DFT results

We ran r²SCAN on Pt2Pd5Cr (Pbam) and found that its heat of formation is -0.14 eV atom⁻¹.

When BaAgZn2 (Pmmn) is calculated with r²SCAN, the Ba 5p orbital occupancy per atom is 6.0, the centroid of the occupied Ba 5p PDOS (E_F = 0) is -14.16 eV, the Ag 4d orbital occupancy per atom is 9.9, the centroid of the occupied Ag 4d PDOS (E_F = 0) is -5.07 eV, the Zn 3d orbital occupancy per atom is 10 and the centroid of the occupied Zn 3d PDOS (E_F = 0) is -7.46 eV.

When DyLa3O6 (R-3) is calculated with r²SCAN, the CBM effective mass is 0.62 m₀.

We ran r²SCAN on AlRu5Ti4 (P4/mmm) and found that its closest Ti–Ru contact distance is 2.60 Å and its closest Ru–Al contact distance is 2.63 Å.

We ran r²SCAN on Ga16Ir7Ti6 (Fm-3m) and found that its Re ε_r at 633 nm wavelength is -2.8 and its ε″(633 nm) is 28.

When PbTiF5 (C2/c) is calculated with r²SCAN+U, the F 2p orbital occupancy per atom is 5.6 and the DOS-weighted average of E − E_VBM over occupied F 2p states is -5.52 eV.

We ran r²SCAN on Nb9Co2S6 (P-62m) and found that its bulk elastic modulus is 122 GPa.

When CdIrCl6 (C2) is calculated with r²SCAN, the mean atomic spin moment of iridium including its induced spin density is 0.99 μB.

When AuSr2O2F (R-3m) is calculated with r²SCAN, the cell volume per atom is 19.1 Å³ per atom.

We ran r²SCAN on Ga2Y4N (I4/mmm) and found that its absolute value of eQV_zz/h at the nitrogen nucleus is 1.85 MHz and its highest nuclear quadrupole resonance frequency of nitrogen is 1.39 MHz.

We ran r²SCAN shifted to the HSE06 gap on EuAt2·2H2O (C2/c) and found that its refractive index at 589 nm nearly normal to the ab plane is 1.98, its real part of the refractive index for E ∥ b at 589 nm is 2.02 and its principal refractive index at 589 nm (5° from a) is 2.02.

We ran r²SCAN on Zn5Rh2 (Pbam) and found that its ρλ along the worst axis is 32.5 ×10⁻¹⁶ Ω m².